{"compound": "V2PdCu", "space_group": "P4/mmm", "method": "rMS-RPBEl", "density of states within about 0.4 eV of the Fermi level [states/eV per atom]": 0.952}
{"compound": "thallium nitrite (TlNO₂)", "space_group": "P3₁21", "system": "(10-10) slab, 6.4 Å thin film", "method": "HSE12s", "ionization potential [eV]": 6.15}
{"compound": "ZrMo3S5Te3", "space_group": "P3m1", "system": "As substituting for S (site 4 of 5), 1 in 20", "method": "HSEsol", "remark": "doubtful: the run may have ended in a false, metastable or unconverged electronic or spin state", "net spin moment of the cell [μB]": 0.766, "largest spin moment on one atom [μB]": 0.125}
{"compound": "(11-20) Co₂FeNi₂ surface", "space_group": "R3m", "system": "6.1 Å thin film", "method": "MEAM (force field)", "surface energy [J/m2]": 2.10}
{"compound": "(100) AlCoLa surface", "space_group": "P2₁/c", "system": "9.4 Å thin film", "method": "r²SCAN", "work function [eV]": 2.62}
{"compound": "Zr3Mn2Au", "space_group": "P4/mmm", "method": "r²SCAN", "formation energy [eV/atom]": -0.14}
{"compound": "cadmium indate (CdIn₂O₄)", "space_group": "I4₁/amd", "system": "Ag incorporated on the Cd sublattice, on 1 of 4 sublattice sites", "method": "Hartree-Fock", "net spin moment of the cell [μB]": 1}
{"compound": "CuFrLi₂Na₂P₂", "space_group": "C2/m", "method": "PET-MAD-S 1.6 (machine-learned potential)", "bulk modulus [GPa]": 22}
{"compound": "ScF3", "space_group": "Pm-3m", "system": "H substituting for F, 1 in 24", "method": "r²SCAN", "substitution energy [eV]": 5.36}
{"compound": "(110) Fe₄Ni₃Pd₂Pt surface", "space_group": "P4mm", "system": "5.5 Å thin film", "method": "PBEsol", "surface energy [J/m2]": 2.33}
{"compound": "Ge₃P₄", "space_group": "P-43m", "system": "In incorporated on the Ge sublattice, on 1 of 24 sublattice sites", "method": "BLYP+D3(BJ)-ATM", "substitution energy [eV]": 0.49}
{"compound": "ordered YGa₁.₅Al₁.₅", "space_group": "R-3m", "system": "neutral Y-on-Al antisite, periodic cell with 32 atoms", "method": "r²SCAN", "mean outward shift of the defect site's first shell of neighbours [Å]": 0.105, "largest shift of a host atom [Å]": 0.836}